Computed values

a Si3≡C• dangling bond near the SiO2/4H-SiC polar-face interfaces, model 3 (0.8 Å into the 4H-SiC from interface 2, the C face, (000-1), of 4H-SiC against SiO2, total charge 0, reaction: C• + H2 → C-H + H) was studied in HISS (remark: one path at one site in one model; the same calculation in HSE06 missed its lab check), where its initial-state energy relative to the isolated neutral dangling bond and gas-phase H2 equals 0.20 eV, its relative energy of the transition state (zero: separated neutral dangling bond and H2 gas molecule) equals 0.50 eV, its final-state energy relative to the isolated neutral dangling bond and gas-phase H2 equals 0.13 eV and its reaction energy at infinite separation of reactants and products equals 0.00 eV.